- the aqueous reaction C6H18O3Si3 (SMILES C[Si]1(C)O[Si](C)(C)O[Si](C)(C)O1) + H2O → Si(OH)(CH3)2(OSi(CH3)2(OSi(OH)(CH3)2)), undissociated molecules at 1 mol/L in pure water, no explicit solvent: PBE0-D3(BJ)/SMD//B3LYP-D4 (remark: checked against only a few measurements) Gibbs energy of reaction at 25 °C 16.5 kJ/mol
- Sn(OH)₃(OSn(OH)₃) → Sn(OH)₃(OC(O)(CH₃)) step in water (CH₃COOH consumed, Sn(OH)₄ produced), un-ionized molecules at 1 M in pure water, without explicit solvation: ωB97M-V/C-PCM//B3LYP-D4 (remark: checked against only a few measurements) Gibbs energy of reaction at 25 °C 21.0 kJ/mol
- conversion of HCl + Zr(OH)₃(NHZr(OH)₃) to Zr(OH)₃(NH₂) + ZrCl(OH)₃ in water, un-ionized molecules at 1 M in pure water, without explicit solvation: ωB97M-V/C-PCM//B3LYP-D4 (remark: checked against only a few measurements) Gibbs energy of reaction at 25 °C -121.9 kJ/mol
- the aqueous reaction H2O + In(OH)2(NHIn(OH)2(H2O))(H2O) → In(OH)2(NH2)(H2O) + In(OH)3(H2O), undissociated molecules at 1 mol/L in pure water, no explicit solvent: ωB97M-V/SMD//B3LYP-D4 (remark: checked against only a few measurements) Gibbs energy of reaction at 25 °C -6.6 kJ/mol, electronic energy of reaction 31.3 kJ/mol
- aqueous reaction H8N4Si2 (SMILES N[Si]1(N)N[SiH2]N1) + H3PO4 → Si(NH2)2(NHSiH2NH2)(OP(O)(OH)2), un-ionized molecules at 1 M in pure water, without explicit solvation: LC-ωPBE-D3(BJ)/SMD//B3LYP-D4 (remark: checked against only a few measurements) Gibbs energy of reaction at 25 °C -133.4 kJ/mol
- formation of SiF₂(OH)(OS(O)₂(OH)) and SiH₃(OH) from H₂SO₄ and SiF₂(OH)(OSiH₃) in water, un-ionized molecules at 1 M in pure water, without explicit solvation: ωB97M-V/C-PCM//B3LYP-D4 (remark: checked against only a few measurements) Gibbs energy of reaction at 25 °C 39.0 kJ/mol
- the aqueous reaction HF + GeH(OH)2(GeH3) → H2 + GeF(OH)2(GeH3), undissociated molecules at 1 mol/L in pure water, no explicit solvent: LC-ωPBE-D3(BJ)/SMD//B3LYP-D4 (remark: checked against only a few measurements; the continuum hydrates HF too weakly) Gibbs energy of reaction at 25 °C -51.9 kJ/mol
- aqueous-phase reaction between H₂O and Te(GeH₃)(GeH₂OH) forming TeH(GeH₃) and GeH₂(OH)₂, un-ionized molecules at 1 M in pure water, without explicit solvation: ωB97M-V/SMD//B3LYP-D4 (remark: checked against only a few measurements) Gibbs energy of reaction at 25 °C 16.5 kJ/mol, electronic energy of reaction 40.4 kJ/mol
- conversion of H₂O₂ + Zr(OH)₃(OSi(OH)₃) to Zr(OH)₃(OOH) + Si(OH)₄ in water, un-ionized molecules at 1 M in pure water, without explicit solvation: r²SCAN-D4/SMD//B3LYP-D4 (remark: checked against only a few measurements) Gibbs energy of reaction at 25 °C 2.1 kJ/mol
- conversion of H₂O + Si(OH)₃(OP(O)(OH)₂) to H₃PO₄ + Si(OH)₄ in water, un-ionized molecules at 1 M in pure water, without explicit solvation: r²SCAN-D4/SMD//B3LYP-D4 (remark: checked against only a few measurements) Gibbs energy of reaction at 25 °C -8.4 kJ/mol
- aqueous-phase reaction between H₃PO₄ and SiH₂(SiH₃)₂ forming P(O)(OH)₂(OSiH₂SiH₃) and SiH₄, un-ionized molecules at 1 M in pure water, without explicit solvation: r²SCAN-D4/SMD//B3LYP-D4 (remark: checked against only a few measurements) Gibbs energy of reaction at 25 °C -59.4 kJ/mol
- the aqueous reaction HBr + GaCl2(AsH2)(H2O) → AsH3 + GaBrCl2(H2O), undissociated molecules at 1 mol/L in pure water, no explicit solvent: r²SCAN-D4/SMD//B3LYP-D4 (remark: checked against only a few measurements) Gibbs energy of reaction at 25 °C -60.5 kJ/mol
- aqueous-phase reaction between HF and Si(NH₂)(OSiH₃)₂(NHSiH₃) forming SiH₃(NH₂) and SiF(NH₂)(OSiH₃)₂, un-ionized molecules at 1 M in pure water, without explicit solvation: ωB97M-V/C-PCM//B3LYP-D4 (remark: checked against only a few measurements) Gibbs energy of reaction at 25 °C -73.5 kJ/mol
- the aqueous reaction H2O + Si(OSiH3)3(NHSiH3) → SiH3(NH2) + Si(OH)(OSiH3)3, undissociated molecules at 1 mol/L in pure water, no explicit solvent: PBE0-D3(BJ)/SMD//B3LYP-D4 (remark: checked against only a few measurements) Gibbs energy of reaction at 25 °C -31.2 kJ/mol
- aqueous-phase reaction between HF and Si(OH)(SiH₃)₃ forming SiF(SiH₃)₃ and H₂O, un-ionized molecules at 1 M in pure water, without explicit solvation: DLPNO-CCSD(T)/CBS//B3LYP-D4 plus ωB97M-V/SMD solvation (remark: checked against only a few measurements; the continuum hydrates HF too weakly) Gibbs energy of reaction at 25 °C -30.8 kJ/mol
- aqueous reaction H3PO4 + Zn(OH)(OSn(OH)3)(H2O)2 → Zn(OH)(OP(O)(OH)2)(H2O)2 + Sn(OH)4, un-ionized molecules at 1 M in pure water, without explicit solvation: ωB97M-V/SMD//B3LYP-D4 (remark: checked against only a few measurements) Gibbs energy of reaction at 25 °C -73.5 kJ/mol, electronic energy of reaction -61.9 kJ/mol
- aqueous-phase reaction between SiHF(SiH₃)₂ and H₂O forming HF and SiH(OH)(SiH₃)₂, un-ionized molecules at 1 M in pure water, without explicit solvation: ωB97M-V/SMD//B3LYP-D4 (remark: checked against only a few measurements; the continuum hydrates HF too weakly) Gibbs energy of reaction at 25 °C 32.0 kJ/mol, electronic energy of reaction 40.6 kJ/mol
- the aqueous reaction HF + SiF3(SiH2OH) → SiHF3 + SiH2F(OH), undissociated molecules at 1 mol/L in pure water, no explicit solvent: LC-ωPBE-D3(BJ)/SMD//B3LYP-D4 (remark: checked against only a few measurements; the continuum hydrates HF too weakly) Gibbs energy of reaction at 25 °C -147.8 kJ/mol
- aqueous-phase reaction between HF and SiF₂(NH₂)(NHSiH₃) forming SiH₃(NH₂) and SiF₃(NH₂), un-ionized molecules at 1 M in pure water, without explicit solvation: PBE0-D3(BJ)/SMD//B3LYP-D4 (remark: checked against only a few measurements; the continuum hydrates HF too weakly) Gibbs energy of reaction at 25 °C -54.3 kJ/mol
- aqueous reaction between CH₃C(O)OOH and the [SiH₂(BH₃)(SiH₂OH)]⁻ anion yielding CH₃COOH and [SiH₂(BH₃)(OSiH₂OH)]⁻, un-ionized molecules at 1 M in pure water, without explicit solvation: ωB97M-V/C-PCM//B3LYP-D4 (remark: checked against only a few measurements) Gibbs energy of reaction at 25 °C -538.2 kJ/mol
- aqueous-phase reaction between H₂O and Si(OH)(CH₂SiH₃)₃ forming SiH₃(CH₃) and Si(OH)₂(CH₂SiH₃)₂, un-ionized molecules at 1 M in pure water, without explicit solvation: PBE0-D3(BJ)/SMD//B3LYP-D4 (remark: checked against only a few measurements) Gibbs energy of reaction at 25 °C -89.2 kJ/mol
- aqueous-phase reaction between CH₃C(O)OOH and SiH(SiH₃)₃ forming CH₃COOH and Si(OH)(SiH₃)₃, un-ionized molecules at 1 M in pure water, without explicit solvation: r²SCAN-D4/SMD//B3LYP-D4 (remark: checked against only a few measurements) Gibbs energy of reaction at 25 °C -381.6 kJ/mol
- aqueous-phase reaction between Cl₂ and Ge(OH)₂(SiH₃)₂ forming GeCl(OH)₂(SiH₃) and SiH₃Cl, un-ionized molecules at 1 M in pure water, without explicit solvation: PBE0-D3(BJ)/SMD//B3LYP-D4 (remark: checked against only a few measurements) Gibbs energy of reaction at 25 °C -340.0 kJ/mol
- the aqueous reaction Si(NH2)(NHSiH3)3 + H3PO4 → NH3 + Si(NHSiH3)3(OP(O)(OH)2), undissociated molecules at 1 mol/L in pure water, no explicit solvent: LC-ωPBE-D3(BJ)/SMD//B3LYP-D4 (remark: checked against only a few measurements) Gibbs energy of reaction at 25 °C -41.9 kJ/mol
- aqueous-phase reaction between Si(CH₃)(OSiH₃)₃ and H₂O₂ forming Si(OCH₃)(OSiH₃)₃ and H₂O, un-ionized molecules at 1 M in pure water, without explicit solvation: ωB97M-V/SMD//B3LYP-D4 (remark: checked against only a few measurements) Gibbs energy of reaction at 25 °C -322.6 kJ/mol, electronic energy of reaction -341.7 kJ/mol
- aqueous-phase reaction between HCl and Si(OH)₃(NH₂) forming NH₃ and SiCl(OH)₃, un-ionized molecules at 1 M in pure water, without explicit solvation: ωB97M-V/C-PCM//B3LYP-D4 (remark: checked against only a few measurements) Gibbs energy of reaction at 25 °C -34.8 kJ/mol
- aqueous-phase reaction between NH₂OH and SiH₂(SiH₃)₂ forming SiH₂(ONH₂)(SiH₃) and SiH₄, un-ionized molecules at 1 M in pure water, without explicit solvation: r²SCAN-D4/SMD//B3LYP-D4 (remark: checked against only a few measurements) Gibbs energy of reaction at 25 °C -55.9 kJ/mol
- aqueous-phase reaction between CH₃C(O)OOH and SiH(OH)(CH₃)(SiH₃) forming CH₃COOH and Si(OH)₂(CH₃)(SiH₃), un-ionized molecules at 1 M in pure water, without explicit solvation: LC-ωPBE-D3(BJ)/SMD//B3LYP-D4 (remark: checked against only a few measurements) Gibbs energy of reaction at 25 °C -446.2 kJ/mol
- conversion of HF + V(O)(OH)₂(OV(O)(OH)₂) to V(O)F(OH)₂ + V(O)(OH)₃ in water, un-ionized molecules at 1 M in pure water, without explicit solvation: ωB97M-V/SMD//B3LYP-D4 (remark: checked against only a few measurements; the continuum hydrates HF too weakly) Gibbs energy of reaction at 25 °C -22.8 kJ/mol, electronic energy of reaction -16.4 kJ/mol
- conversion of H₂O₂ + As(OH)₂(OAs(OH)₂) to As(OH)₂(OOH) + As(OH)₃ in water, un-ionized molecules at 1 M in pure water, without explicit solvation: DLPNO-CCSD(T)/CBS//B3LYP-D4 plus ωB97M-V/SMD solvation (remark: checked against only a few measurements) Gibbs energy of reaction at 25 °C -2.2 kJ/mol
- aqueous-phase reaction between HF and Ga(OH)₂(PH₂)(H₂O) forming PH₃ and GaF(OH)₂(H₂O), un-ionized molecules at 1 M in pure water, without explicit solvation: ωB97M-V/SMD//B3LYP-D4 (remark: checked against only a few measurements; the continuum hydrates HF too weakly) Gibbs energy of reaction at 25 °C -60.4 kJ/mol, electronic energy of reaction -50.4 kJ/mol
- the aqueous reaction Si(OH)(NH2)2(OSiH3) + H3PO4 → Si(OH)(NH2)2(OP(O)(OH)2) + SiH3(OH), undissociated molecules at 1 mol/L in pure water, no explicit solvent: LC-ωPBE-D3(BJ)/SMD//B3LYP-D4 (remark: checked against only a few measurements) Gibbs energy of reaction at 25 °C -21.5 kJ/mol